DFT results

## monoclinic HfO2 [P21/c], Sr on Hf's site next to Ti on Hf's site, charge -1, spin 1/2, about C1 symmetry, nucleus: O with 1 O at 2.12 Å and 3 Hf at 2.13 to 2.20 Å, with the most spin
r2SCAN on HSE06 geometries results
remark: this charge is never the stable one; in a test radical the isotropic part was over 25% off the all-electron value
isotropic ¹⁷O hyperfine coupling a: -101 MHz
axial ¹⁷O hyperfine coupling b (A∥ = a + 2b): -91.1 MHz